formula  space group  case  theory  remark  result
NaO3  Imm2  -  r2SCAN+U  without LO-TO splitting  top optical phonon 1101 cm⁻¹
perovskite DyGaO3  -  -  r2SCAN  4f moments left out  net moment 0.00 μB per atom
orthorhombic Ce3Cu4Ge4  Immm  -  r2SCAN  -  volume 18.9 Å³ per atom
rhombohedral Sc3Ti5N8  R-3m  -  anisotropic Eliashberg theory in r2SCAN  -  superconducting temperature by anisotropic Eliashberg theory in r2SCAN 4.4 K
hexagonal ScTe  P63/mmc  -  PBEsol  -  bulk modulus 72 GPa
tetragonal Mg2ZrO4  P4122  -  r2SCAN  -  net moment 0.00 μB per atom
rhombohedral Mn3FeSi4  R3  -  r2SCAN  -  bulk modulus 190 GPa
monoclinic Sc2Zr3N4  C2/m  -  r2SCAN with the coupling to phonons  -  Sommerfeld coefficient γ in r2SCAN 11.66 mJ/(mol K²)
orthorhombic V2Te2O9  Fdd2  -  HSE06  -  static permittivity 16.4
orthorhombic ZrSnO4  Cmmm  -  AMSET without the carriers' screening of phonons (r2SCAN's bands fitted to HSE06's, with spin-orbit coupling)  -  share of polar phonons in the pure crystal's scattering of electrons at 900 K 99 %; ratio of the best axis's peak power factor with electrons at 900 K by AMSET to the worst axis's at that doping 2.2; peak power factor with electrons at 900 K by AMSET along the best axis 3.0 μW/(cm K²); conductivity with 10¹⁹ electrons per cm³ at 900 K by AMSET 16 S/cm; mobility with 10¹⁹ electrons per cm³ at 900 K by AMSET 10 cm²/(V s)
orthorhombic Li2GeTe3  Cmc21  -  r2SCAN  -  energy of formation -0.61 eV per atom
rhombohedral Ni3Cu5  R-3m  -  r2SCAN  the magnetic order is undecided  net moment 0.24 μB per atom
tetragonal Na4Au3Al  I4/mcm  -  r2SCAN  -  mean screening shift of Al 2p3/2 0.06 eV
Al2SnO5  Cmcm  -  r2SCANh  -  net moment 0.00 μB per atom
orthorhombic Tb5Rh2Te2  Cmce  non-spin-polarized  r2SCAN  -  density 8.84 g/cm³; states at Fermi level 0.847 per eV per atom
tetragonal CuIn3Sb2Te2  P-4m2  -  r2SCAN  -  energy of formation -0.30 eV per atom